Within LAK + Boltzmann transport with a constant mean free path, Li3Ga2 (#166) (r2SCAN-relaxed structure) (remark: the same calculation in r2SCAN missed its lab check) is found to have an effective carrier density derived from the magnitude of the averaged Hall coefficient at 295 K of 1.96 ×10²² cm⁻³ and a ratio of Hall mobility to mean free path (in nm) at 295 K of 2.06 cm2/V·s.
Within PBEsol + Landauer transport, the Mo/Si/Mo sandwich with bcc (110) leads and an Si coverage of 7.1 atoms/nm² (listed in order from bottom to top, close-packed rows aligned in plane) (remark: the same calculation in r2SCAN missed its lab check on sharp joins of pure metals; an idealized interface; a lower structure may exist) is found to have a specific resistance (resistance × area) of 1.12 fΩ m², an average reflection probability R of 57.2 % and a Landauer–Büttiker conductance per unit area of 0.5108 ×10¹⁵ S/m².
The etch step (*Si)2(*SiH)SiH + CF2(g) → (*Si)(*SiH)SiH-CF2-*Si (CF2 inserting into the Si-Si back bond) on Si(100)(2×1)-H, one H atop each dimer atom (1.18 nm² surface cell) was studied in ωB97M-V//r2SCAN+rVV10 (remark: not checked against measurements), where its adsorption energy before reaction (negative if bound) equals -0.22 eV and its reaction energy referenced to the separated reactants equals -1.68 eV.
Within DD-r2SCAN, a V_C center in 4H-SiC (#186) (most favourable atomic arrangement for each defect charge) (remark: not checked against measurements) is found to have an Ω_rel at q = 0 of -1.8 Å³, a slope of the defect formation energy versus biaxial strain in the (001) plane (tensile positive) for charge state 0 of 65 meV/%, a dE_f/dε for uniaxial stress ∥ [100] (ε > 0 in tension, q = 0, min. over orientations) of -34 meV/% and a dE_f/dε for uniaxial stress ∥ [100] (ε > 0 in tension, q = 0, max. over orientations) of 146 meV/%.
Within r2SCAN+rVV10, the Ru(0001) surface carrying 4.0 adsorbed hydrogen atoms per nm², with no termination before adsorption (0.76 nm² surface cell) is found to have a mean Bader charge on adsorbed H coordinated to 3 Ru at the fcc site of -0.29 e and a mean bond length d_H–Ru of an fcc-site H adatom bonded to 3 Ru of 1.895 Å.
Au substituting for Pt at an intrinsic stacking fault (ISF) on (111) in Pt (#225) was studied in DFT (r2SCAN) (remark: not checked against measurements), where its segregation energy at the site closest to the fault plane (negative = bound) equals -0.072 eV.
The etch reaction Co(s) + 2 H(Me2amd)(g) → Co(Me2amd)2(g) + H2(g) (Me2amd = N,N'-dimethylacetamidinate) of bulk Co (P63/mmc) was studied in rev-vdW-DF2//r2SCAN+rVV10 (remark: only r2SCAN+rVV10 has a lab check's verdict; another spin state is close in energy), where its overall ΔE per removed atom equals 1.57 eV.
Within hybrid DFT (HSE06), wurtzite Zn0.67Mg0.33O with 2.08% of the anions replaced by Se (zero pressure, one Zn32Mg16O47Se SQS) (remark: not checked against measurements) is found to have a longitudinal bulk acoustic wave velocity along the c axis, open circuit of 6.75 km/s.
A P_i center in As2Se3 (#12) was studied in DD-RSH-CAM (remark: this charge state isn't settled), where its P–Se nearest-neighbour bond length for charge +5 equals 2.18 Å, its P–Se nearest-neighbour bond length for charge +3 equals 2.25 Å and its P–Se nearest-neighbour bond length for charge -1 equals 2.18 Å.
Within hybrid DFT (HSE06), a Pb_In center in ordered In0.125Al0.875N (#8) (ordered alloy) (remark: spin-orbit coupling matters here, and is left out; a charge may not be stable; the host's gap may be too narrow; this method missed its lab check) is found to have a (+1/0) charge transition level above the VBM of 3.51 eV, a (+1/0) charge transition level below the CBM of 1.04 eV, a (0/−1) charge transition level above the VBM of 3.67 eV and a (0/−1) charge transition level below the CBM of 0.88 eV.
An O atom (bonded to 3 Ga; to 1 In and 2 Ga without the defect; 2.38 Å from the defect) at an O vacancy holding two H (charge +2; as one H on metal and a hydroxyl; the missing O was bonded to 4 Ga; nearest metals Ga at 1.8 Å, Ga at 2.0 Å, Ga at 2.2 Å, Ga at 2.2 Å and Ga at 3.3 Å) in amorphous InGaO_x (In/Ga = 1/2) was studied in DFT (r2SCAN) (remark: such values missed their lab check; a learned potential made the glass), where its NQCC C_Q for ¹⁷O equals -3.49 MHz and its quadrupole asymmetry parameter η equals 0.77.
one K atom on free-standing monolayer 1H-MoSe2 with two neighbouring empty Se columns was studied in RPBE on r2SCAN+rVV10 geometries (remark: not checked against measurements), where its cross-layer diffusion barrier starting at the landing site equals 2.19 eV.